Calculated properties

ZrPt2S3Se3 (P3m1)
functional: HISS
calculated electronic band gap: 0.87 eV

CoGa2S4 (I-4)
functional: LMBJ
net spin moment: 0.43 Bohr magnetons per atom

Au-Cu-Zn-Al compound AuCuZnAl (P4mm)
functional: hybrid DFT (HSE06)
calculated electronic band gap: 0.00 eV

YScCu2O4 (P-3m1)
functional: DFT-PBEsol
lowest zone-center optical phonon frequency (negative if imaginary): 42.48 cm^-1
average electronic part of the relative permittivity: 5.596
polarization-averaged long-wavelength refractive index: 2.366
optical anisotropy Δn (n_e − n_o): -0.147

Ni4SnSiO8 (F-43m), 2 GPa
functional: SevenNet-l3i5 (machine-learned potential)
cell volume per atom: 10.3 Å³ per atom

RbKCaSnO4 (P2/m)
functional: DFT (r2SCAN)
static relative permittivity: 10.6

Ag-In-Sn-Bi compound AgIn2SnBi (P3m1)
functional: DFT-PBEsol
ΔH_f: 0.06 eV per atom

Y-Zr-Ir compound Y2ZrIr3 (P-3m1)
functional: N12
density of states within about 0.2 eV of the Fermi energy: 0.658 states/eV per atom

AgGa2AsS2 (I-4m2)
functional: DFT (LDA)
cell volume per atom: 21.2 Å³ per atom

Hf-Rh-Au compound Hf2RhAu (P4/mmm)
functional: DFT (LDA)
remark: doubtful: it includes the strain energy of another functional's geometry
ΔH_f: -0.66 eV per atom

HfZrTi2Ta4Ge4 (Amm2)
functional: DFT (r2SCAN)
maximum distance from Ge to its first-shell neighbors: 2.793 angstrom

cobalt palladium copper nitride (CoPdCu2N) (P4/mmm)
functional: r²SCAN+SOC
largest local magnetic moment (spin contribution): 1.635 μ_B
maximum absolute local orbital moment: 0.107 μ_B